## sodium titanium nitride (NaTi2N3) in #139
r2SCAN results
remark: or more
electron effective mass in the heaviest direction: 50 m_0

## LaInOI2 in P4/nmm
r2SCAN results
remark: or more
electron effective mass in the heaviest direction: 50 m_0
highest hole effective mass in any crystal direction: 50 m_0

## Ca2SBr2 in R-3m
r2SCAN+rVV10 results
remark: or more
electron effective mass in the heaviest direction: 50 m_0

## CaSb2S4 in R-3m
r2SCAN+rVV10 results
remark: or more
electron effective mass in the heaviest direction: 50 m_0

## Rb4ZnSbCl3 in P63/mmc
a calculation of effective masses (r2SCAN on HSE06's structure, without spin-orbit coupling) results
remark: or more
electron effective mass in the heaviest direction: 50 m_0
highest hole effective mass in any crystal direction: 50 m_0

## hafnium nitride iodide in #59
r2SCAN+D4 results
remark: or more
electron effective mass in the heaviest direction: 50 m_0

## NbSr2O3N in #71
a calculation of effective masses (r2SCAN on HSE06's structure, without spin-orbit coupling) results
remark: or more
electron effective mass in the heaviest direction: 50 m_0

## scandium oxyiodide in #59
r2SCAN+D4 results
remark: or more
electron effective mass in the heaviest direction: 50 m_0
highest hole effective mass in any crystal direction: 50 m_0

## chromium(II) bromide in #12
r2SCAN+rVV10 results
remark: or more
electron effective mass in the heaviest direction: 50 m_0

## CaTiN2 in Pmmn
a calculation of effective masses (r2SCAN on HSE06's structure, without spin-orbit coupling) results
remark: or more
electron effective mass in the heaviest direction: 50 m_0

## calcium lead iodide (Ca2PbI6) in #166
r2SCAN results
remark: or more
electron effective mass in the heaviest direction: 50 m_0

## CaSiI4 in #11
r2SCAN+rVV10 results
remark: or more
electron effective mass in the heaviest direction: 50 m_0